compound & space group & case & functional & result \\
\hline
monoclinic Pd₃Au₈ & #12 & (0 0 1) slab, 9.9 Å thick layer & EAM (force field) & surface energy 1.39 J/m² \\
orthorhombic V₄NiGa & #65 & (1 0 0) slab, 7.8 Å thick layer & PBEsol+DMFT & largest lasting moment of a d shell in the paramagnet 0.474 μB; largest instantaneous moment of a d shell 2.028 μB; mass enhancement of the quasiparticles 1.365 \\